When the formation of cyclo[CH₂CH₂CH₂CH₂CH]* and H* from cyclo[CH₂CH₂CH₂CH₂CH₂]* on the Si termination of MnP-type RhSi(011) (lattice constants b < a < c) is calculated with RPBE//rev-vdW-DF2, the energy of the activated complex relative to the reactant in the gas phase is 1.51 eV.
We ran HSE on amorphous indium gallium zinc oxide (In:Ga:Zn = 2:1:2 in atomic ratio) with interstitial hydrogen (site-averaged) (remark: a learned potential made the glass; probably too shallow; leaves out levels buried in the valence band, so may be too shallow) and found that its filled H KS level vs. CBM, -1 charge state is -1.81 eV.
When the gas-phase dissociative electron attachment e⁻ + Mo(CO)3(CNMe) → Mo(CO)2(CNMe)⁻ + CO (CNMe: methyl isocyanide) is calculated with r2SCAN-D4//ωB97X-D3(BJ) (remark: not checked against measurements), the thermochemical threshold Eth(0 K) is 0.91 eV.
We ran HSE06-D3(BJ)//r2SCAN+rVV10 on the reaction Hf* + 4 Cl* + 2 C2H6(g) → Hf vacancy + HfCl2(C2H5)2(g) + 2 HCl(g) at a top Hf atom (originally bonded to 4 O and 3 Cl) on Cl-terminated (1̄11) surface of monoclinic HfO₂ with 9.2 Cl atoms per nm² (1.31 nm² surface cell) (remark: r2SCAN+rVV10 missed its lab check on which materials etch; includes the strain of a crowded layer; may include a rearrangement of the surface) and found that its overall reaction energy, normalized per atom removed is 6.21 eV.
We ran r²SCAN on diffusion of Si-site P via Si vacancies in 4H-SiC (space group P6₃mc) (path: the lowest for long-range travel within one plane, charge -2) (remark: a rival form or path lies close; the supercell may bias an open shell's anisotropy; not checked against measurements) and found that its activation energy for migration under hydrostatic strain, volume change -1.5% is 3.400 eV, its activation energy for migration under hydrostatic strain, volume change +1.5% is 3.423 eV, its diffusion barrier at -2% equibiaxial strain in the (001) plane is 3.303 eV, its diffusion barrier at +2% equibiaxial strain in the (001) plane is 3.452 eV, its diffusion barrier for the most favourable orientation under uniaxial [100] loading, strain -1% is 3.303 eV and its diffusion barrier for the most favourable orientation under uniaxial [100] loading, strain +1% is 3.407 eV.
When thermal ALD growth of Ir on Ir(111) with the (η⁵-C5H5)Ir(CO)2 half-cycle followed by the (CH₃)₃CNH₂ half-cycle (doses: 10 Pa for 2 s then 100 Pa for 10 s, with 5 s purges) is calculated with a mean-field microkinetic model on rev-vdW-DF2 (worse than guessing on published processes) (remark: this model missed its lab check; the precursor already loosens a ligand as it lands; the model has no sink for the precursor's carbon, so any that stays limits growth; no growth of Ir, with solid C favoured; that may be false, as this functional puts deposition too far uphill), the net number of Ir atoms deposited per unit area per cycle at 100 °C is 0.00 atoms/nm², the net number of Ir atoms deposited per unit area per cycle at 200 °C is 0.00 atoms/nm², the net number of Ir atoms deposited per unit area per cycle at 300 °C is 0.00 atoms/nm² and the net number of Ir atoms deposited per unit area per cycle at 400 °C is 0.00 atoms/nm².
When the point defect Co_Zn in zinc blende ZnSe is calculated with HSE (remark: this method missed its lab check), the only stable charge state q is 0.00 e.
When the product complex of the gas-phase reaction Hf(CH3O)(MeCp)2(CH3) + Si(NH2)4 → Hf(MeCp)2(CH3)(NH2) + Si(NH2)3(OCH3) (singlet; second reactant: a molecular model of an amino group; surface modeled: silicon nitride) is calculated with ωB97M-V//ωB97X-D3(BJ) (remark: not checked against measurements), the H_rel (298 K, separated reactants as zero) is -18.0 kJ mol⁻¹.
When gaseous GaMe2(OtBu) (name: (tert-butoxo)dimethylgallium) is calculated with B2GP-PLYP-D3(BJ)//ωB97X-D3(BJ) (remark: not checked against measurements), the vertical ionization energy is 9.46 eV and the AIE is 8.60 eV.
We ran r2SCAN ΔSCF on amorphous In-Ga-Zn-O (In:Ga:Zn = 5:1:3) (pristine structure from quench run 1) (remark: such values missed their lab check; a learned potential made the glass) and found that its Δ[EB(O 1s) − EB(In 3d)] (mean binding energies, relative to crystalline In₂O₃) is -0.05 eV, its change in mean [BE(O 1s) − BE(Ga 2p)] vs. crystalline β-Ga₂O₃ is -0.59 eV and its Δ[EB(O 1s) − EB(Zn 2p)] (mean binding energies, relative to crystalline ZnO) is -0.55 eV.
When SiI3OH adsorbed on Si-terminated tetragonal MoSi2(112) is calculated with r2SCAN+rVV10//rev-vdW-DF2 (remark: the same calculation in rev-vdW-DF2 missed its lab check on binding energies), the harmonic Gibbs free energy of adsorption at 10 Pa and 200 °C is 0.53 eV, the harmonic Gibbs free energy of adsorption at 10 Pa and 300 °C is 0.82 eV and the harmonic Gibbs free energy of adsorption at 10 Pa and 400 °C is 1.10 eV.
When one CO molecule in organosilicate glass (SiCOH) with CH3/Si = 1/3 (Si₃₀C₁₀O₅₅H₃₀ model) is calculated with transition-state theory on rev-vdW-DF2 on r2SCAN+rVV10 geometries (remark: not checked against measurements; the glass is a bond-switching model; uncertain by an order of magnitude or more; a real film may be far more permeable; in some cells the gas only turns or shifts at the saddle, or the top is approximate, as no saddle converged, or a lower path may be missing), the 5-cell median of log₁₀ permeability at 25 °C in the dilute limit, with permeability in mol·m/(m²·s·Pa) is -23.7, the 5-cell median of log₁₀ permeability at 200 °C in the dilute limit, with permeability in mol·m/(m²·s·Pa) is -20.4 and the 5-cell median of log₁₀ permeability at 400 °C in the dilute limit, with permeability in mol·m/(m²·s·Pa) is -18.6.
We ran rev-vdW-DF2 on AlCl₃ on θ = 0.25 ML O (hcp hollows, 2×2) on Ru(0001) (adsorbed without dissociation, 0.99/nm²) and found that its shortest bond length between an Al atom of the adsorbate and an O atom of the surface is 1.81 Å.
We ran scalar-relativistic r2SCAN on an isolated system of one neutral strontium atom and one neutral silver atom (lowest state found, φ defined by V(r) = (Z_1Z_2e²/4πε_0r)φ(r)) (remark: not checked against measurements) and found that its Coulomb screening factor for atoms 1.3 Å apart is 0.00272, its Coulomb screening factor for atoms 1.4 Å apart is 0.00193, its Coulomb screening factor for atoms 1.5 Å apart is 0.00137, its Coulomb screening factor for atoms 1.6 Å apart is 0.000965, its Coulomb screening factor for atoms 1.8 Å apart is 0.000456 and its Coulomb screening factor for atoms 2 Å apart is 0.000182.
When the gas-phase dissociative electron attachment e⁻ + InH(NEtMe) → InH⁻ + NEtMe is calculated with ωB97M-V//ωB97X-D3(BJ) (remark: not checked against measurements), the thermochemical threshold Eth(0 K) is 0.78 eV.
When the B_Si-Al_Si complex in diamond cubic Si (charge -1, spin 1/2, about C3v symmetry, nucleus: Si with 4 Si at 2.36 to 2.37 Å, 6.44 Å from the atom with the most spin, mean of 3 alike) is calculated with HSE (remark: probably depends on the cell's size; the isotropic part lacks core polarization), the ²⁹Si principal hyperfine coupling constant (smallest in magnitude) is -0.64 MHz, the intermediate-magnitude principal value of the ²⁹Si hyperfine tensor is -0.66 MHz and the silicon-29 hyperfine interaction along the principal axis of strongest coupling is -6.07 MHz.
We ran ωB97M-V//ωB97X-D3(BJ) on the gas-phase dissociation InMe2(dmae)⁺ → InMe(dmae) + CH3⁺ (dmae: 2-dimethylaminoethoxo) (remark: not checked against measurements) and found that its energy of dissociation at 0 K is 4.76 eV.
We ran ωB97M-V//ωB97X-D3(BJ) on SbCl₂Br⁺ → SbCl₂⁺ + Br (gas phase) (remark: not checked against measurements) and found that its energy of dissociation at 0 K is 0.94 eV.
We ran HSE06 on r2SCAN+rVV10 geometries on the 180° DW on (100) in tetragonal PbTi₀.₅₀₀Hf₀.₅₀₀O₃ (1 random config., N_sites = 180) (remark: not checked against measurements) and found that its domain wall energy is 95 mJ/m².
When non-polar orthorhombic (Pbcn) HfO2 with Al on 3.12% of the cation sites and F on 1.56% of the anion sites (stress-free, one quasi-random Hf31AlO63F cell) is calculated with GGA-PBEsol (remark: not checked against measurements), the theoretical band gap Eg (counting any defect levels) is 4.64 eV.
When the point defect N_O in rock salt MgO (net charge: +1, unpaired electrons: 2, free-carrier scattering omitted) is calculated with r2SCAN + T-matrix and Boltzmann transport (remark: this method missed its lab check on dopants that give free carriers; the defect's scattering is probably a little low; leaves out scattering by the defect's spin or reorientation), the defect concentration for a 10% reduction in lattice thermal conductivity at 300 K is 3e+19 cm⁻³ and the defect concentration for a 50% reduction in lattice thermal conductivity at 300 K is 4.1e+20 cm⁻³.
When InGaZnO₄ (R3m) doped with fluorine to 7.7×10²⁰ atoms/cm³ (1.56% of the oxygen sites) (crystal with Ga and Zn in separate layers, periodic array of neutral dopants, site beside 1 Ga and 3 Zn, at the undoped r2SCAN lattice, site symmetry 3m, no spin-orbit coupling) is calculated with LAK on r2SCAN geometries (remark: the same calculation in HSE06 missed its lab check; another form is close in energy, and other methods may prefer it), the theoretical Eg(charged) − Eg(neutral) for the undoped host with as many extra electrons in jellium is 0.010 eV, the shift of the absorption edge to higher energy in the dopant-free host with the same number of extra electrons in jellium is 0.990 eV, the electron optical effective mass (undoped host, same electron concentration, jellium background) is 0.393 m_e and the unscreened plasma energy ħω_p of the undoped host at the same electron density in jellium is 1.64 eV.
We ran r2SCAN-D4//ωB97X-D3(BJ) on electron-impact cracking of SiCl(OSiH₃) gas to Si(OSiH₃)⁺ + Cl + 2e⁻ (remark: not checked against measurements) and found that its thermochemical threshold Eth(0 K) is 11.06 eV.
When gaseous Si(OMe)(OEt) (name: ethoxo(methoxo)silicon) is calculated with r2SCAN-D4//ωB97X-D3(BJ) (remark: not checked against measurements), the vertical ionization energy is 8.80 eV and the AIE is 8.13 eV.